Simulation summary

GGA-PBEsol run on polar orthorhombic (Pca21) HfO2 with Mg on 6.25% of the cation sites and compensating vacancies on 3.12% of the O sites, clamped to the polar phase's (001) plane at -2% biaxial strain, in its own lowest orientation, one quasi-random Hf30Mg2O62 cell (remark: not checked against measurements) finished: pseudocubic lattice parameter, shortest axis = 4.923 Å, pseudocubic lattice parameter b_pc, with a_pc ≤ b_pc ≤ c_pc = 5.099 Å, largest of the three pseudocubic cell lengths = 5.234 Å
rev-vdW-DF2 run on atomic H adsorbed on Si-terminated IrSi(011) (axes b < a < c) precovered with 2.5 Cl per nm², 1.57 nm² cell (remark: this method missed its lab check on clean surfaces) finished: formation energy relative to H2(g) = -0.46 eV, E_ads − E_ads(clean surface), positive if weaker = -0.10 eV
r²SCAN run on hexagonal lanthanum sesquioxide, fluorine atom occupying an oxygen lattice site adjacent to a strontium atom occupying a lanthanum lattice site, in its lowest form at each charge (remark: not checked against measurements) finished: minimum principal component of the elastic dipole tensor for q = 0 (positive = expansive) = 0.8 eV, second-largest principal component of the elastic dipole tensor for charge state 0 (positive if the defect expands the lattice) = 3.6 eV, elastic dipole tensor, max. principal value (q = 0, > 0 for expansion) = 4.2 eV
HSE06 run on ordered ZnSe0.25S0.75 in P-43m, silicon atom occupying a zinc lattice site, an ordered alloy finished: upper limit of the stable charge-state range = 2 e, lowest thermodynamically stable charge state = 0.00 e
r²SCAN run on zinc monoxide (ZnO), arsenic atom occupying an oxygen lattice site, net spin 1 μB at charge +4 and 0 μB at charge +3 (remark: it has rearranged away from the named sites; one charge is never the lowest (negative U); the same atoms are lower as another defect; an unsure charge correction; one charge would lose its carrier to a band) finished: ΔQ (+4/+3) = 3.58 amu^½ Å, largest shift in atomic position between the relaxed +4 and +3 charge states = 0.23 Å
r2SCAN on HSE06 geometries run on monoclinic hafnium(IV) oxide, magnesium atom occupying a hafnium lattice site adjacent to a titanium atom occupying a hafnium lattice site, charge -1, spin 1/2, about C1 symmetry, nucleus: Ti with 7 O at 1.78 to 2.40 Å, part of the defect, 4.2 Å from the atom with the most spin (remark: not checked against measurements; this charge is never the stable one) finished: ⁴⁷Ti quadrupolar coupling constant = -20.6 MHz
HSE06 run on gallium monophosphide (GaP), antisite gallium on the phosphorus sublattice, charge -1, spin 1/2, about Cs symmetry, nucleus: Ga with 4 P at 2.36 Å, 6.01 Å from the atom with the most spin, mean of 2 alike finished: integrated spin magnetization in the atom's Voronoi volume = 0.017 electrons, local s-channel spin population (PAW-sphere projection) = 0.003 electrons, site-projected net spin of p character (PAW sphere) = 0.011 electrons, d contribution to the site's PAW-sphere spin magnetisation = 0.004 electrons
GGA-PBEsol run on pentamolybdenum trisilicide (Mo5Si3) in I4/mcm, W5Si3-type structure, in tension along [001], other stresses relaxed (remark: the same calculation in r2SCAN missed its lab check; in r2SCAN an instability sets in before the peak) finished: ideal tensile strength (first maximum of the true stress) = 31.5 GPa